DFT results

With r²SCAN, we obtain for Be2(PO4)F [Cc] a V/N of 10.1 Å3/atom. With r²SCAN, we obtain for Pb3Cs4P4S15 [P1] a V/N of 30.6 Å3/atom. With r2SCAN+rVV10, we obtain for RbCsCl2 [Pmma] a V/N of 31.8 Å3/atom. With PBE, we obtain for Be2Zn3O5 [Cmc21] a V/N of 9.8 Å3/atom.